Li2AuGa (F-43m), P = 5 GPa by r2SCAN (remark: doubtful; without LO-TO splitting) → ω_max(Γ) 427 cm^-1
CrWN2 (P-3m1), -2% [0001] uniaxial strain by PBE (remark: doubtful) → atomic volume 9.1 Å^3/atom
YCo9Si2 (I41/amd) by PBE → net magnetization 0.78 μB/atom
AlIn3P4 (P-43m) by PBE → atomic volume 25.0 Å^3/atom
PbSnO3 (Amm2) by TPSS (remark: doubtful: it includes the strain energy of another functional's geometry) → enthalpy of formation -1.52 eV per atom
MnNiAs2 (P-3m1) by r2SCAN (remark: not the ground state) → density of states N(E) averaged over approximately EF ± 0.2 eV 0.541 states/eV per atom, Fermi velocity averaged over the Fermi surface 5.578 10⁵ m/s, spin polarization near EF -19.37 %, largest on-site spin moment 3.150 μ_B
Ga3AlO6 (Cm), +1% [010] uniaxial strain by PBEsol → atomic volume 10.3 Å^3/atom
InGa2PAs2 (I-4m2) by SCAN → calculated band gap 0.68 eV